First-principles data

* ZrVW2 in P4/mmm, on the lattice of NbVW2: PBEsol lowest optical phonon at the zone centre (negative if imaginary) 95.08 cm⁻¹, resistivity from phonons at 300 K (in the basal plane) 14.42 μΩ cm, resistivity from phonons at 300 K (along c) 17.29 μΩ cm, electron-phonon coupling constant λ 0.820, electrons' mean free path at 300 K 3.899 nm
* monoclinic VTaGe₄ in C2/m, P = 10 GPa: r²SCAN lowest optical phonon at the zone centre (negative if imaginary) 147.5 cm⁻¹
* tetragonal CuTl₃P₂Te₂ in P4̄m2: PET-OMat-S+D3(BJ) (machine-learned potential) lowest optical phonon at the zone centre (negative if imaginary) 27.66 cm⁻¹
* SrMg2Sn2 in I4/mmm, +1.2% uniaxial strain along [110]: PBEsol lowest optical phonon at the zone centre (negative if imaginary) 37.90 cm⁻¹